First-principles data

With r²SCAN, we obtain for Na$_2$CaCu$_3$O$_6$ (space group P$\bar{1}$) an E$_{form}$ of -1.42 eV per atom.
With r²SCAN, we obtain for Ag$_6$Si$_2$O$_7$ (space group P2/c) an E$_{form}$ of -1.29 eV per atom.